FeSi2 (Cmce), Ti substituting for Fe (site 2 of 2), 1 in 8 by r2SCAN+rVV10 -> ΔE<sub>sub</sub> 2.01 eV
2H-S<sub>2</sub>W, Si<sub>W</sub>, 1 in 8 by r2SCAN+D3(BJ) -> ΔE<sub>sub</sub> 4.27 eV
Bi<sub>2</sub>O<sub>6</sub>W (Aea2), Mo<sub>W</sub>, 1 in 4 by BLYP (remark: doubtful: it includes the strain energy of another functional's geometry) -> ΔE<sub>sub</sub> 0.57 eV
Cs5CuO2Te (P4/mmm), Zn substituting for Cu, 1 in 4 by GGA-PBEsol -> ΔE<sub>sub</sub> 0.14 eV
CGeSi (P1), Sb<sub>Ge</sub> (site 3 of 4), 1 in 8 by r²SCAN (remark: doubtful) -> ΔE<sub>sub</sub> 1.24 eV
TeZn (F-43m), Hf<sub>Zn</sub>, 1 in 16 by r2SCAN+rVV10 -> ΔE<sub>sub</sub> 1.87 eV
SrP4 (P-1), K substituting for Sr, 1 in 6 by PET-MAD-S 1.6 (machine-learned potential) -> ΔE<sub>sub</sub> 1.84 eV
AgLaPt<sub>4</sub> (F-43m), Au<sub>Ag</sub>, 1 in 4 by r²SCAN -> ΔE<sub>sub</sub> -0.01 eV
Al<sub>2</sub>GeO<sub>9</sub>Ti<sub>2</sub> (C2/m), F<sub>O</sub> (site 1 of 7), 1 in 18 by TM (remark: doubtful: it includes the strain energy of another functional's geometry) -> ΔE<sub>sub</sub> 0.56 eV
AgS<sub>4</sub>ScSn (Imma), Cl<sub>S</sub> (next to 1 Ag, 1 Sc and 2 Sn), 1 in 16 by PET-MAD-S 1.6 (machine-learned potential) -> ΔE<sub>sub</sub> -0.82 eV
Ca2Pt3CuGa4 (P-4m2), Sc substituting for Ca, 1 in 8 by HSE -> ΔE<sub>sub</sub> 0.27 eV
Pb3Zr2TiO9 (Cm), Ag substituting for Pb (7-fold site), 1 in 9 by r2SCAN+rVV10 -> ΔE<sub>sub</sub> 3.62 eV